Calculated properties

According to B2GP-PLYP-D3(BJ)//ωB97X-D3(BJ), the gas-phase dissociative electron attachment e⁻ + Ir(hfac)(C2H4)2 → Ir(C2H4)2⁻ + hfac (hfac: hexafluoroacetylacetonato) (remark: not checked against measurements) has a reaction threshold energy from thermochemistry at 0 K of 3.46 eV.
According to r²SCAN + T-matrix and Boltzmann transport, Ni on Ga's site in zinc-blende GaAs (F-43m) (charge -1, 2 unpaired electrons, no free-carrier scattering) (remark: this method missed its lab check on dopants that give free carriers; the defect's scattering is probably a little low; leaves out scattering by the defect's spin or reorientation) has a κ_L at 300 K with 1 × 10¹⁷ defects/cm³ of 42.4 W m⁻¹ K⁻¹, a lattice thermal conductivity κ_L (300 K, 1e18 defects/cm³) of 41.0 W m⁻¹ K⁻¹, a lattice thermal conductivity (LTC) with 1 × 10^19 defects/cm^3 at T = 300 K of 34.7 W m⁻¹ K⁻¹, a lattice thermal conductivity at 300 K for a defect concentration of 1 × 10²⁰ cm⁻³ of 21.5 W m⁻¹ K⁻¹ and a lattice thermal conductivity at 300 K for a defect concentration of 1 × 10²¹ cm⁻³ of 8.12 W m⁻¹ K⁻¹.